We ran r2SCAN+rVV10 on Ba2RhCu (P6_3/mmc, No. 194) and found that its calculated monolayer band gap is 0.00 eV.

We ran r2SCAN+rVV10 on GeSi2As3 (C2/m, No. 12) and found that its calculated monolayer band gap is 1.78 eV and its calculated minimum vertical band gap of the free-standing layer is 1.97 eV.

We ran hybrid DFT (HSE06) on CrCl3 (C2/m, No. 12) and found that its calculated monolayer band gap is 4.09 eV.

We ran r2SCAN+rVV10 on ScSBr (Pmmn) and found that its calculated monolayer band gap is 2.49 eV and its calculated minimum vertical band gap of the free-standing layer is 2.52 eV.

We ran hybrid DFT (HSE06) on SrPuO2(TeO3)2 (C2/m, No. 12) and found that its calculated monolayer band gap is 3.28 eV.

When Mn3F8 (Cc) is calculated with hybrid DFT (HSE06), the calculated monolayer band gap is 2.74 eV.

When SrSbS2F (P4/nmm, No. 129) is calculated with hybrid DFT (HSE06), the calculated monolayer band gap is 0.68 eV.

When RbPaOBr4 (C2/m, No. 12) is calculated with hybrid DFT (HSE06), the calculated monolayer band gap is 3.84 eV.

We ran r2SCAN+rVV10 on YScC (P2_1/m, No. 11) and found that its calculated monolayer band gap is 0.00 eV.

When Gd2SnI2 (P-3m1, No. 164) is calculated with r2SCAN+rVV10, the calculated monolayer band gap is 0.22 eV, the calculated minimum vertical band gap of the free-standing layer is 0.60 eV and the calculated monolayer band gap with spin-orbit coupling is 0.11 eV.

When C12H8Eu2N4O14 (C2/c) is calculated with hybrid DFT (HSE06), the calculated monolayer band gap is 2.51 eV.

We ran r2SCAN+rVV10 on NdSmGeI2 (P3m1, No. 156) (remark: 4f levels left out) and found that its calculated monolayer band gap is 0.33 eV and its calculated minimum vertical band gap of the free-standing layer is 0.56 eV.

When BaNiZn (P4/nmm) is calculated with r2SCAN+rVV10, the calculated monolayer band gap is 0.00 eV.

When Bi2Po2Se (R-3m, No. 166) is calculated with hybrid DFT (HSE06), the calculated monolayer band gap is 1.00 eV.

When Ba6RhPd (C2/m) is calculated with r2SCAN+rVV10, the calculated monolayer band gap is 0.00 eV.

When CuHP2O6 (C2/c, No. 15) is calculated with hybrid DFT (HSE06), the calculated monolayer band gap is 4.34 eV.

When InSnS2Br (P2_1/m, No. 11) is calculated with r2SCAN+rVV10, the calculated monolayer band gap is 2.01 eV, the calculated minimum vertical band gap of the free-standing layer is 2.14 eV and the calculated monolayer band gap with spin-orbit coupling is 2.01 eV.

When La2GeBr2 (P-3m1, No. 164) is calculated with hybrid DFT (HSE06), the calculated monolayer band gap is 0.77 eV.

We ran r2SCAN+U+rVV10 on Bi2NiF8 (C2/m, No. 12) and found that its calculated monolayer band gap is 4.60 eV, its calculated minimum vertical band gap of the free-standing layer is 4.63 eV and its calculated monolayer band gap with spin-orbit coupling is 4.09 eV.

We ran hybrid DFT (HSE06) on MgHF3 (P2_1/m, No. 11) and found that its calculated monolayer band gap is 9.84 eV.

We ran hybrid DFT (HSE06) on InTeCl (P2_1/c, No. 14) and found that its calculated monolayer band gap is 2.83 eV.

When Y2GeCl8 (C2/m) is calculated with hybrid DFT (HSE06), the calculated monolayer band gap is 4.01 eV.

We ran hybrid DFT (HSE06) on CoCl2 (R-3m) and found that its calculated monolayer band gap is 4.22 eV.

We ran hybrid DFT (HSE06) on YI2Cl (C2/m) and found that its calculated monolayer band gap is 4.17 eV.